DFT results

With r²SCAN, we obtain for TaMoW2 in Fm-3m a ρ of 16.47 g/cc, a mean NN distance of 2.763 Å, a lattice parameter along the a axis of 6.382 Å and an average Mo-site bond length (8 nearest neighbors) of 2.763 Å.

Calculations on In3NAsSb in P3m1 (+1% uniaxial strain along [1-100]) with HSE06 yield a near-Fermi-level density of states (DOS, window half-width ≈ 0.2 eV) of 0.138 states/eV per atom.

With r²SCAN, we obtain for TiW in P4/nmm a min. optical phonon freq. at Γ (imag. as negative) of 126.6 cm⁻¹.

Calculations on ZrNbMoP3 in R3 (on the lattice of TaNbMoP3) with PBEsol (remark: without LO-TO splitting) yield a highest Γ-point phonon frequency of 429 cm⁻¹.

With vdW-DF2, we obtain for MgAuZn in Pm (on the lattice of MgRhZn) a near-Fermi-level density of states (DOS, window half-width ≈ 0.2 eV) of 0.285 states/eV per atom.

Calculations on solid hydrogen peroxide (HO) (at 8 GPa) with MACE-MPA-0+D3(BJ) (machine-learned potential) yield a min. optical phonon freq. at Γ (imag. as negative) of 118.5 cm⁻¹.

Calculations on TiW4 in P-1 with r²SCAN yield a lattice parameter along the a axis of 2.766 Å, a lattice parameter b of 4.465 Å, a cell length c of 6.858 Å, a ρ of 16.41 g/cc, a mean NN distance of 2.715 Å and a mean nearest-neighbour (NN) distance of titanium for a coordination number of 8 of 2.747 Å.

With r2SCAN+D3(BJ), we obtain for CuBC4N4 (copper(I) tetracyanoborate) in P-43m (+2.4% biaxial strain in the (111) plane, other dimensions held) a ΔE vs. the undeformed cell of 7.769 meV atom⁻¹ and a mean in-plane stress σ_∥ (positive = tensile) of 3.178 GPa.

With HSE06, we obtain for Na2InScS4 in P-3m1 an atomic volume of 20.8 Å³ per atom.

With r²SCAN, we obtain for Fe3GaN in Pm-3m an incompressibility of 276 GPa.

Calculations on VRh in Pm-3m with r²SCAN (remark: without LO-TO splitting) yield a highest Γ-point phonon frequency of 183 cm⁻¹.

Calculations on In5N4 in R-3m with r²SCAN (remark: doubtful: it includes the strain energy of another functional's geometry) yield a ΔE_f of 0.13 eV/atom.

With HSE06, we obtain for AuSbF6 in R-3 an incompressibility of 4 GPa.

With SevenNet-0 (machine-learned potential), we obtain for Ti2CAs in R-3m (remark: doubtful: it relaxed to a cell whose proportions differ from the given one's by over 8%) a Debye characteristic temperature from elastic data of 483.2 K.

Calculations on Au3Cu5 in Cmmm (at 6 GPa) with r²SCAN yield a lattice parameter along the a axis of 7.382 Å, a lattice parameter b of 7.637 Å, a cell length c of 3.792 Å, a ρ of 14.12 g/cc, a mean NN distance of 2.608 Å and a smallest first-neighbour distance of gold of 2.579 Å.

With GW (G0W0@HSE06), we obtain for Al2In2P2AsSb in P1 a theoretical bandgap of 1.73 eV.